CdSnO₃ in No. 11, -1.5% [010] uniaxial strain
functional: PBEsol
lowest zone-centre optic mode frequency (negative when imaginary): 51.47 cm^-1

K₆Hg₃O in No. 12
functional: SevenNet-l3i5 (machine-learned potential)
lowest zone-centre optic mode frequency (negative when imaginary): 14.93 cm^-1

Ba₂MnTeO₆ in No. 225, +1.5% (001) biaxial strain
functional: PBEsol
remark: not the ground state
lowest zone-centre optic mode frequency (negative when imaginary): 88.04 cm^-1

KZn₄P₂As in No. 123
functional: r2SCAN
lowest zone-centre optic mode frequency (negative when imaginary): 53.32 cm^-1

Cd₂Mg₂SeS₃ in No. 5
functional: HISS
lowest zone-centre optic mode frequency (negative when imaginary): 68.62 cm^-1

3R graphite (C), -2% [112̄0] uniaxial strain
functional: r²SCAN+rVV10
lowest zone-centre optic mode frequency (negative when imaginary): 880.4 cm^-1

MgTi2O4 in Fd-3m, +3% biaxial strain in the (110) plane, other dimensions held
functional: PBEsol
lowest zone-centre optic mode frequency (negative when imaginary): 178.1 cm^-1

AlS in No. 194, fixed GaS cell
functional: r²SCAN+D3(BJ)
lowest zone-centre optic mode frequency (negative when imaginary): 29.51 cm^-1

InAlBi2 in I-42d, on the lattice of InGaBi2
functional: PBEsol
lowest zone-centre optic mode frequency (negative when imaginary): 25.67 cm^-1

BeHg3S2Se2 in Fmm2, +1% biaxial strain in the (001) plane
functional: SevenNet-0+D3(BJ) (machine-learned potential)
lowest zone-centre optic mode frequency (negative when imaginary): 23.70 cm^-1

epsilon1-Cu₃Ge in No. 59, -1.5% (001) biaxial strain
functional: PET-OMat-S (machine-learned potential)
lowest zone-centre optic mode frequency (negative when imaginary): 92.20 cm^-1

Na₂TiF₆ in No. 189, fixed Na₂ZrF₆ cell
functional: r2SCAN
remark: doubtful: two programs disagree under PBEsol
lowest zone-centre optic mode frequency (negative when imaginary): -157.2 cm^-1

KYS2 in R-3m
functional: HSE06
lowest zone-centre optic mode frequency (negative when imaginary): 102.8 cm^-1

Al₂SSe₂ in No. 9, +2% (010) biaxial strain
functional: r2SCAN
lowest zone-centre optic mode frequency (negative when imaginary): 72.40 cm^-1
mean electronic dielectric constant ε_∞: 4.902
orientationally averaged refractive index in the long-wavelength limit: 2.214

HfNbInC in No. 164
functional: PBEsol
lowest zone-centre optic mode frequency (negative when imaginary): 58.49 cm^-1
phonon-limited in-plane resistivity ρ_ab at room temperature: 24.09 uOhm cm
phonon-limited electrical resistivity ρ_c at room temperature: 55.39 uOhm cm
electron-phonon coupling constant λ: 0.184
300 K electron mean free path: 13.30 nm

Ta4SnC2P in P-6m2
functional: HSE06
lowest zone-centre optic mode frequency (negative when imaginary): 76.25 cm^-1